Calculated properties

[LAK] InSbSeTe₂ (No. 44) (remark: doubtful: it includes the strain energy of another functional's geometry): energy of formation = -0.1 eV/atom
[PET-MAD-S 1.6 (machine-learned potential)] WTaSi₄ (No. 12): energy of formation = -0.3 eV/atom
[DFT-r2SCAN] W₂TiHfO₈ (No. 1): energy of formation = -2.7 eV/atom
[PET-OMat-S (machine-learned potential)] GeBi₂Te₄ (No. 160) (remark: doubtful: it includes the strain energy of another functional's geometry): energy of formation = -0.2 eV/atom; vs measured: GeBi2Te4 (R-3m): formation enthalpy -149.8 kJ/mol (298 K, EMF)
[PET-MAD-S 1.6 (machine-learned potential)] Ge₃Sn (No. 31): energy of formation = 0.0 eV/atom
[MACE-MPA-0 (machine-learned potential)] Al₅Co₂ (No. 12): energy of formation = -0.3 eV/atom; vs measured: Al5Co2 (ε, P63/mmc): formation enthalpy -294 kJ/mol
[DFT-PBEsol] NbTiGeSi₃ (No. 21): energy of formation = -0.6 eV/atom
[PET-MAD-S 1.6 (machine-learned potential)] Zn₄CdS₃Te₂ (No. 160): energy of formation = -0.8 eV/atom